{"compound": "gaseous PdCp2", "system": "name: bis(cyclopentadienyl)palladium", "method": "ωB97M-V//ωB97X-D3(BJ)", "remark": "a ground state's spin is unsure", "ΔE for anion relaxation from the neutral geometry to a rearranged structure [eV]": -0.68}